DFT results

formula; symmetry; system; theory; remark; result
aqueous oxidation of the Si-As bond of SiH2(OH)-AsH2 (a cluster model of arsenic-doped silicon) by H2O2 with HCl; -; 3 further explicit waters, etchant at 1 mol/L, its parts already together, multistep oxidation; LC-ωPBE-D3(BJ)/SMD//B3LYP-D4; this method missed its lab check; "activation free energy at 25 °C (largest rise from the reactants or any earlier minimum) 101.9 kJ/mol; log10 of the pseudo-first-order Eyring rate constant per bond in s⁻¹ at 25 °C and 1 mol/L preassociated etchant -5.1"
the reaction Si2H6* → 2 SiH3* on Si-terminated NbSi2(10-12) precovered with 3.9 N(CH3)2 per nm²; -; 1.53 nm² cell; harmonic transition-state theory on RPBE//rev-vdW-DF2; "the layer rearranges into a higher form than its reference, and a lower one may exist; an adsorbed state may be short-lived; an earlier saddle may be higher; the reactant is unbound in this method, so this means little"; "decadic logarithm of the forward rate coefficient in s⁻¹ at 200 °C 6.9; decadic logarithm of the forward rate coefficient in s⁻¹ at 300 °C 7.7; decadic logarithm of the forward rate coefficient in s⁻¹ at 400 °C 8.3"
ZrO2 (polar orthorhombic Pca2₁) doped with La on 12.5% of the cation sublattice and charge-balanced by vacancies on 3.12% of O sites; -; clamped to the polar phase's (001) plane at +2% biaxial strain, in its own lowest orientation, one quasi-random Zr28La4O62 cell; DFT-PBEsol; "not checked against measurements; the best-oriented polar phase is strongly distorted"; "shortest edge length of the pseudo-cubic unit cell 5.078 Å; intermediate axis length of the pseudocubic unit cell 5.230 Å; largest pseudocubic lattice parameter 5.362 Å"
wurtzite ZnO; P63mc; Os on Zn's site, charge +1, spin 3/2, about Cs symmetry, nucleus: Zn with 4 O at 1.95 to 1.97 Å, 3.53 Å from the atom with the most spin, mean of 2 alike; DD-PBE0 on HSE06 geometries; the ground state is unsure; "CQ(⁶⁷Zn) -3.42 MHz; spin density integrated over the atom's Voronoi cell 0.008 electrons"
MgO; Fm-3m; Hg on Mg's site, charge -1, spin 1/2, about Oh symmetry, nucleus: O with 6 Mg at 2.10 to 2.11 Å, 3.64 Å from the atom with the most spin, mean of 8 alike; hybrid DFT (HSE06); -; "a_iso(¹⁷O) -6.44 MHz; A_dip(¹⁷O) (A∥ = A_iso + 2A_dip) -0.29 MHz; ¹⁷O quadrupolar coupling constant CQ -0.02 MHz; spin density integrated over the atom's Voronoi cell 0.002 electrons; PAW-sphere s spin population of the atom 0.001 electrons"
N-substituted 2H-MoS2 (P63/mmc, 2.08% of S replaced, N_N = 7.7×10²⁰ cm⁻³); -; bulk layered crystal, periodic array of neutral dopants, at the undoped r2SCAN+rVV10 lattice, no spin-orbit coupling; TASK on r2SCAN+rVV10 geometries; "the same calculation in HSE06 missed its lab check; the mass is rough, as the band is strongly mixed"; "hole optical effective mass 0.931 mₑ; bare plasma frequency ωp 1.07 eV"
bare (0001)-oriented Ru; -; "band of the bend of CH bonded to two C and Ru (the 5th highest in wavenumber of 6 such; 7 modes per cell) at the reacting site after the step RuCp2 → C10H9Ru* + H* (RuCp2 dissociates at a C-H bond of a ring), 1.0 nm² cell"; r2SCAN+rVV10; "not checked against measurements; the product may have lower forms"; IR band intensity per simulation cell (electric field along the surface normal) 6.0 km/mol
silicon (space group Fd-3m) substitutionally doped with titanium to 3.9×10²⁰ atoms/cm³ (0.781 atomic percent); -; periodic array of neutral dopants, at the undoped r2SCAN lattice, no spin-orbit coupling; DFT (r2SCAN); not checked against measurements; "avg. energy of the Ti d level in the CB (vs. VBM) 1.24 eV; lowest energy of the titanium d level in the conduction band, referenced to the top of the valence band 0.73 eV; top of the Ti-derived d level resonant in the conduction band, referenced to Ev 1.91 eV; electron filling of the titanium d level resonant with the conduction band 0.0 %; weight on the Ti site of the Ti d level in the CB 51 %"
amorphous indium gallium zinc oxide with an atomic ratio of In:Ga:Zn = 2:1:2; -; "Ga atom (bonded to 5 O; 3.65 Å from the defect) at an O vacancy holding two H (charge 0; as two H on metals; the missing O was bonded to 2 In and 1 Zn; nearest metals Zn at 2.0 Å, In at 2.1 Å, Zn at 2.9 Å, In at 3.1 Å and Zn at 3.4 Å)"; HSE06 on r2SCAN geometries; "such values missed their lab check; a learned potential made the glass; includes a lasting rearrangement of the glass"; ⁷¹Ga quadrupolar coupling constant C_Q -14.7 MHz
RuCl4* + AlCl2* → AlCl3* + RuCl3* step on the (110) surface of RuAl with mixed Al/Ru termination; -; -; rev-vdW-DF2; "this method missed its lab check; close to its periodic image, so may depend on the cell's size; the saddle is only one stage's, and another may be higher; DFT didn't follow the whole path"; activation barrier from reactants adsorbed at infinite separation 0.80 eV
lone palladium adatom on a hexagonal BN monolayer; -; -; transition-state theory on HSE06//r2SCAN+rVV10 with r2SCAN+rVV10's prefactor; "the same calculation in r2SCAN+rVV10 missed its lab check on barriers; only a scale, as the barrier is under 3 kT"; adatom hop rate per path along the easy diffusion direction at 400 °C 1.1e+11 s⁻¹
amorphous indium gallium zinc oxide with an atomic ratio of In:Ga:Zn = 1:1:4; -; "Zn atom (bonded to 4 O; 3.12 Å from the defect) at interstitial H (charge +1; as a hydroxyl; nearest metals Zn at 2.3 Å, Ga at 2.6 Å, Ga at 2.7 Å, In at 2.9 Å and Zn at 2.9 Å)"; LAK on r2SCAN geometries; "such values missed their lab check; a learned potential made the glass"; nuclear quadrupole coupling constant C_Q of ⁶⁷Zn -17.6 MHz
the intermediate in the aqueous cleavage of the B-O bond of B(OH)2-OSi(OH)3 (a cluster model of borosilicate glass) by OH⁻; -; "no further explicit waters, etchant at 1 mol/L, associative path; at this point: adduct"; ωB97M-V/SMD//B3LYP-D4; -; "B-O WBO (bond to leaving group) 0.72; IAO net charge q(B) of the central atom 0.89 e; IAO charge on the leaving O -0.95 e"
interstitial Fe near the interface of SiO2 on Si(001) (model 2); -; 1.5 Å into the Si from interface 1, bonded to 4 O at charge +2, bonded to 6 Si at charge -2; hybrid DFT (HSE06); "one site in one model; includes a wider rearrangement of the stack; the defect moves or rebonds away from this site; a charge may be bound only by the small cell; its depth differs with its charge"; U_eff (q = +1) 0.94 eV
alpha-Al2O3; R-3c; Os on Al's site, charge 0, spin 1/2, about C3 symmetry, nucleus: Al with 6 O at 1.85 to 1.99 Å, 3.55 Å from the atom with the most spin, mean of 3 alike; hybrid DFT (HSE06); the isotropic part lacks core polarization; "²⁷Al Fermi contact coupling A_iso 3.23 MHz; ²⁷Al anisotropic hyperfine constant b (A∥ = a + 2b) 0.69 MHz"
tantalum at the coincidence-lattice interface between Rh(111) and the N-terminated (000-1) face of wurtzite-structure AlN; -; one solute atom per 0.75 nm², matched at 4:3 surface cells, rotated by 30°, AlN strained by -0.1% and -0.1%; RPBE; "the same calculation in r2SCAN missed its lab check; an idealized interface, with no sites tried inside the AlN"; Rice-Wang change in work of separation per solute atom, solute on the Rh fracture surface (negative if embrittling) 0.19 eV
amorphous indium gallium zinc oxide with an atomic ratio of In:Ga:Zn = 2:1:3; -; "O atom (bonded to 1 Ga and 3 Zn; 3.50 Å from the defect) at interstitial H (charge -1; as a hydroxyl; nearest metals Zn at 2.2 Å, In at 2.4 Å, In at 2.6 Å, Zn at 2.7 Å and Zn at 2.8 Å)"; LAK on r2SCAN geometries; "such values missed their lab check; a learned potential made the glass; it may ionize in a larger cell; metals trap two of the electrons, and in HSE06 such forms are almost never as stable as charge +1"; electric quadrupole coupling constant C_Q of the O-17 nucleus 2.07 MHz
wet-chemical oxidation of the Ge-Ge bond in a GeH(GeH3)2-GeH3 cluster representing germanium by aqueous ClO⁻; -; 3 further explicit waters, etchant at 1 mol/L, one-step oxidation; PBE0-D3(BJ)/SMD//B3LYP-D4; "this method missed its lab check; the change with temperature is unreliable; only the oxidant's O transfer was searched, and its Cl transfer may be much faster; ωB97M-V's barriers for Ge and SiGe are far above those from measured etch rates"; log10 of the Eyring rate constant per bond (s⁻¹) at 80 °C and 1 M etchant -5.0
gas-phase reaction Nb(CH3O)5 + HI → Nb(CH3O)4I + CH3OH; -; -; ωB97X-D3(BJ); -; "Nb-I distance (new bond, first product) 2.74 Å; Nb–I Mayer bond order in the first product (new bond) 0.89; first product's Hirshfeld charge on niobium 0.90 e; r_H–O (new bond in product 2) 0.96 Å; MBO of the newly formed H–O bond in product 2 0.98"
α-cristobalite SiO2(101) surface with 4.9 single silanol groups per nm²; -; "O atom (in C6H15O6Si; bonded to C and Si; accepting an H bond from O; one of 3 alike) of the adsorbed product of the step O-Si(OEt)3* + O3 → O-Si(OEt)2(OCHMe-OOOH)* (earlier: Si(OEt)4 binds at O-H and loses OEt as EtOH), coverage 0.61 per nm²"; PBEsol ΔSCF on r2SCAN+rVV10 geometries; "not checked against measurements; the product may have lower forms"; O 1s core-level shift relative to O bonded to C and Si in gas-phase TEOS 0.81 eV
InGaZnO4; P2/m, no. 10; Zn_{Ga}-V_{O} pair, Ga and Zn ordered in rows, charge 0, spin 1/2, on the O site with 2 Ga and 2 Zn at a mean 1.99 Å, about Cs symmetry, nucleus: Zn with 4 O at 1.97 to 2.12 Å, part of the defect, 3.35 Å from the atom with the most spin; PBEsol on HSE06 geometries; this charge is never the stable one; "CQ(⁶⁷Zn) 39.1 MHz; spin density integrated over the atom's Voronoi cell 0.094 electrons"
o-HfO2; Pca2_1, no. 29; Ta_{Hf}-Zr_{Hf} pair, charge 0, spin 1/2, about C1 symmetry, nucleus: Zr with 7 O at 2.04 to 2.28 Å, part of the defect, 3.77 Å from the atom with the most spin; hybrid DFT (HSE06); "hardly checked against measurements for such a metal; the isotropic part is numerically unsure by about 3 MHz; the electron may be partly the host's own; the isotropic part lacks core polarization"; "zirconium-91 principal hyperfine coupling (smallest in magnitude) 3.66 MHz; zirconium-91 principal hyperfine coupling (intermediate in magnitude) 4.50 MHz; ⁹¹Zr hyperfine interaction tensor eigenvalue of greatest magnitude 5.72 MHz"
a Si vacancy near the interface of SiO2 on Si0.75Ge0.25(110) strained to Si; -; 4.7 Å into the Si0.75Ge0.25 from interface 1, at a site bonded to 1 Ge + 3 Si; hybrid DFT (HSE06); "one site in one model; this method missed its lab check"; U_eff (q = -1) 0.21 eV
aqueous cleavage of the Si-C bond of SiH-CH2 at a corner of the cage Si4(CH2)6, whose other corners bear H (a cluster model of SiC) by water; -; 3 further explicit waters, in pure water, associative path; ωB97M-V/C-PCM//B3LYP-D4; this method missed its lab check; "free energy of the pre-reaction complex with respect to the isolated reactants at 25 °C 29.7 kJ/mol; Gibbs free energy change for forming the intermediate adduct from the separated reactants at 25 °C 196.4 kJ/mol; ΔG_TS2 relative to the free reactants (Si-C breaking with H transfer, T = 25 °C) 234.3 kJ/mol; ΔG of the product complex vs. separated reactants (25 °C) -45.2 kJ/mol"
β-Si3N4(0001) with respective NH2 and NH surface densities of 6.0 and 6.0 nm⁻²; -; reaction N-H* + AlMeCl2 → N-AlCl2* + CH4 (first ligand exchange), 1.50 nm² cell; r2SCAN+rVV10; not checked against measurements; "pre-reaction adsorption energy (negative = energetically favorable) -2.10 eV; overall reaction energy ΔE (isolated reactants → isolated products) -1.33 eV; reaction energy from separated reactants to separated products at the most favorable site found -2.51 eV; energy of reaction with all products still adsorbed, relative to the isolated reactants -1.52 eV; E_des of the gas-phase product 0.19 eV"
CuAu-I ordered In0.5Ga0.5As; P-4m2, no. 115; point defect Cr_{Ga}, net spin 3 μB at charge 0 and 4 μB at charge -1; DFT (r2SCAN); one charge would lose its carrier to a band; "ΔQ (0/-1) 2.85 amu^½ Å; ΔR_max between charge states 0 and -1 0.13 Å"
baddeleyite (ZrO2); -; Al_{Zr}-H_{i} pair, charge +1, spin 1/2, about C1 symmetry, nucleus: O with 3 Zr at 2.05 to 2.17 Å, 2.67 Å from the atom with the most spin; r2SCAN on HSE06 geometries; "a lower, rearranged state exists; in a test radical the isotropic part was over 25% off the all-electron value"; "a_iso(¹⁷O) -12.8 MHz; A_dip(¹⁷O) (A∥ = A_iso + 2A_dip) -12.9 MHz"
gas-phase reaction Cu(nacnac)(CNMe) → Cu(nacnac) + CNMe; -; CNMe: methyl isocyanide, nacnac: N,N'-dimethyl-2,4-pentanediiminato; a collision-limit estimate on PBE0-D3(BJ); not checked against measurements; log10 of an upper bound on the high-pressure rate constant in s⁻¹ at 200 °C 1.0
adsorbate-free Ta (110) facet; -; "C atom (in C2H6Ga; bonded to 3 H and Ga, and to Ta of the surface) of the adsorbed product of the step GaMe3 → GaMe2* + Me*, coverage 0.81 per nm²"; RPBE ΔSCF on r2SCAN+rVV10 geometries; "not checked against measurements; the product may have lower forms"; work-function-corrected C 1s BE shift (adsorbate-free surface Φ added) relative to C coordinated to 3 H and one Ga in trimethylgallium (TMG) vapor -1.22 eV
transition state in the aqueous cleavage of the Ge-Ge bond of Ge(GeH3)3-GeH3 (a cluster model of germanium) by acid hydrolysis with H3O⁺; -; "3 further explicit waters, etchant at 1 mol/L, direct path with no adduct; at this point: Ge-O forms, Ge-Ge breaks and 2 H transfers"; B3LYP-D4/C-PCM; -; "Ge-Ge bond distance (bond to the leaving group) 2.707 Å; magnitude of the imaginary frequency ν‡ 1223 cm-1"
ScN; Fm-3m, no. 225; in shear on (111) along [11-2], other stresses relaxed; DFT (r2SCAN); -; lowest Christoffel eigenvalue ρv² over all propagation directions at 7% shear strain 116.2 GPa
initially bare GaN(10-10) after substitution of 2.0 N per nm², each by 3 F; -; removal of one surface atom as GaF3(g), 0.99 nm² cell; rev-vdW-DF2//r2SCAN+rVV10; "not checked against measurements; an upper bound"; lowest removal energy found among the sites, with any ligands supplied by the surface 3.84 eV